[DD-PBE0 on HSE06 geometries] 4H-silicon carbide [P6₃mc], Co on the Si site (Co_{Si}), 4H polytype, charge 0, spin 1/2, on the hexagonal site of Si, about Cs symmetry, nucleus: C with 4 Si at 1.87 to 1.89 Å, 4.76 Å from the atom with the most spin (remark: may be spin-contaminated): isotropic ¹³C hyperfine coupling constant = 6.55 MHz, dipolar part of the ¹³C hyperfine interaction, (A∥ − A_iso)/2 = 1.01 MHz, net unpaired spin inside the atomic Voronoi polyhedron = 0.009 electrons